Ba3MnSi3 in Cmce, orthorhombic | DFT (PBE) | formation energy: -0.18 eV/atom